Calculated properties

When Li5In4 (space group P-3m1, #164) is calculated with DFT (r2SCAN), the volume-specific absorption cross-section σ_abs/V of a small sphere in H₂O (400–700 nm) is 8.8 μm²/μm³ and the volume-specific absorption cross-section σ_abs/V of a small sphere in H₂O (700–1350 nm) is 5.8 μm²/μm³.
We ran DFT (r2SCAN) on YIr3Si2 (space group P6/mmm, #191) and found that its volume-specific absorption cross-section σ_abs/V of a small sphere in H₂O (400–700 nm) is 20 μm²/μm³ and its volume-specific absorption cross-section σ_abs/V of a small sphere in H₂O (700–1350 nm) is 3.5 μm²/μm³.
When CaLaNiO4 (space group I4mm, #107) is calculated with r2SCAN+U, the volume-specific absorption cross-section σ_abs/V of a small sphere in H₂O (400–700 nm) is 7.9 μm²/μm³ and the volume-specific absorption cross-section σ_abs/V of a small sphere in H₂O (700–1350 nm) is 16 μm²/μm³.
We ran DFT (r2SCAN) on TaRuIrGa (space group I-4m2, #119) and found that its volume-specific absorption cross-section σ_abs/V of a small sphere in H₂O (400–700 nm) is 6.5 μm²/μm³ and its volume-specific absorption cross-section σ_abs/V of a small sphere in H₂O (700–1350 nm) is 4.1 μm²/μm³.
We ran DFT (r2SCAN) on HfPt2Zn (space group Fm-3m) and found that its volume-specific absorption cross-section σ_abs/V of a small sphere in H₂O (400–700 nm) is 28 μm²/μm³ and its volume-specific absorption cross-section σ_abs/V of a small sphere in H₂O (700–1350 nm) is 2.3 μm²/μm³.
We ran DFT (r2SCAN) on Lu3Ni8Al (space group P63/mmc, #194) and found that its volume-specific absorption cross-section σ_abs/V of a small sphere in H₂O (400–700 nm) is 17 μm²/μm³ and its volume-specific absorption cross-section σ_abs/V of a small sphere in H₂O (700–1350 nm) is 4.4 μm²/μm³.
We ran DFT (r2SCAN) on MgZr6Sb2 (space group P-62m, #189) and found that its volume-specific absorption cross-section σ_abs/V of a small sphere in H₂O (400–700 nm) is 16 μm²/μm³ and its volume-specific absorption cross-section σ_abs/V of a small sphere in H₂O (700–1350 nm) is 4.3 μm²/μm³.
When EuRh2 (space group Fd-3m, #227) is calculated with DFT (r2SCAN), the volume-specific absorption cross-section σ_abs/V of a small sphere in H₂O (400–700 nm) is 16 μm²/μm³ and the volume-specific absorption cross-section σ_abs/V of a small sphere in H₂O (700–1350 nm) is 3.6 μm²/μm³.